1. 180° domain wall on the (010) plane of Pca2_1 HfO2, ε_biax = -3% in the plane ⊥ polar axis, tetragonal pattern kept, polar layers shifted by ½ cell: HSE06 on r2SCAN+rVV10 geometries (remark: not checked against measurements) DW energy 418.9 mJ/m², rigid-wall hopping barrier for one step, O staying in its cation tetrahedron 102.4 mJ/m²